DFT results

r²SCAN predicts that cubic MgNi intermetallic in Fd3̄m has a g(EF) of 0.72 per eV per atom. r²SCAN predicts that tetragonal molybdenum gallium telluride Mo₄Ga₂₀Te in I4/m has a g(EF) of 0.30 per eV per atom. r²SCAN gives orthorhombic lanthanum nickel silicide La₃Ni₂Si₃ in Cmcm a g(EF) of 0.50 per eV per atom. r²SCAN gives hexagonal NiTe a g(EF) of 0.62 per eV per atom. r²SCAN predicts that orthorhombic Y₄Ni₃Ir intermetallic in Pmm2 has a g(EF) of 0.70 per eV per atom. r²SCAN predicts that tetragonal MgAg₉Ga₂ intermetallic in P4/mmm has a g(EF) of 0.28 per eV per atom. r²SCAN predicts that MgCuSn in P-62m has a g(EF) of 0.28 per eV per atom. r²SCAN gives rhombohedral La₂Rh₃Sn intermetallic in R3̄m a g(EF) of 0.50 per eV per atom. r²SCAN predicts that rhombohedral titanium manganese platinum antimonide Ti₂MnPtSb₂ in R3m has a g(EF) of 0.31 per eV per atom. r²SCAN predicts that Sc6PdAg5 in Cmmm has a g(EF) of 0.69 per eV per atom. r²SCAN gives tetragonal Sr₂Ni₃PdSn₄ intermetallic in P4̄m2 a g(EF) of 0.55 per eV per atom. r²SCAN predicts that hexagonal YRh₃SiB in P6̄m2 has a g(EF) of 0.29 per eV per atom. r²SCAN+rVV10 predicts that Ni5GeTe2 in I4/mmm has a g(EF) of 0.49 per eV per atom. r²SCAN gives orthorhombic lanthanum aluminum silicide La₂Al₃Si in Pmm2 a g(EF) of 0.39 per eV per atom. r²SCAN predicts that Sr2PtCu3Ge4 in P-4m2 has a g(EF) of 0.44 per eV per atom. r²SCAN predicts that monoclinic Pd₄AuSn intermetallic in C2/m has a g(EF) of 0.38 per eV per atom. r²SCAN gives Sc3Rh2Ga in P4/mmm a g(EF) of 0.40 per eV per atom. r²SCAN predicts that TaMo10 in C2/m has a g(EF) of 0.47 per eV per atom. r²SCAN+rVV10 gives Ca6Sb2PS in P21/c a g(EF) of 0.21 per eV per atom. r²SCAN predicts that cubic YMgPtAu intermetallic in F4̄3m has a g(EF) of 0.52 per eV per atom. r²SCAN predicts that tetragonal Fe₄Pd₁₅Sn intermetallic in P4/mmm has a g(EF) of 0.41 per eV per atom. r²SCAN gives tetragonal NiPdCuGa intermetallic in I4̄m2 a g(EF) of 0.27 per eV per atom. r²SCAN predicts that tetragonal palladium gallium antimonide Pd₁₂Ga₃Sb in P4/mmm has a g(EF) of 0.69 per eV per atom. r²SCAN predicts that hexagonal BaSr₄InAl₅ intermetallic in P6̄m2 has a g(EF) of 0.59 per eV per atom. r²SCAN gives orthorhombic tantalum chromium boride TaCrB₃ in Cmcm a g(EF) of 0.37 per eV per atom. r²SCAN+rVV10 gives monoclinic KEuGeS₄ in P2₁ a g(EF) of 0.34 per eV per atom. r²SCAN predicts that tetragonal tantalum arsenide Ta₃As in I4̄ has a g(EF) of 0.48 per eV per atom. r²SCAN gives orthorhombic tantalum iron boride TaFeB₂ in Pnma a g(EF) of 0.18 per eV per atom. r²SCAN gives orthorhombic cobalt vanadium sulfide CoVS₂ in Pnma a g(EF) of 0.38 per eV per atom. r²SCAN gives NiAsP in P21/c a g(EF) of 0.29 per eV per atom. r²SCAN gives monoclinic Pd₇Al₃ intermetallic in C2/m a g(EF) of 0.29 per eV per atom. r²SCAN+rVV10 gives Pd2TiTe6 in C2/m a g(EF) of 0.58 per eV per atom.